crystal; space group; case; method; remark; result
fluorinated m-HfO2(-111) slab with 18.3 F atoms per nm² of surface; -; "surface Hf atom (bonded to 7 O and F; 5.5 Å below the adsorbate-free surface's top heavy atom) beside intact adsorbed AlEt3, coverage 0.76 per nm²"; r2SCAN on r2SCAN+rVV10 geometries; "the surface is metastable, as it has a lower form; partly dissociated, with a bond stretched by over 18%; a bond of the surface opens"; "Bader charge of Hf (ground state) 2.67 e; Bader charge of Hf (with the core hole, counting its charge) 2.82 e"
zirconium diboride; P6/mmm; hafnium on the zirconium site (Hf_Zr); r2SCAN; -; "Bader charge of Hf 1.70 e; magnetic moment of Hf 0 μB; relaxation volume -1.2 Å³; shortest Hf-B distance 2.54 Å; shortest Hf-Zr distance 3.17 Å"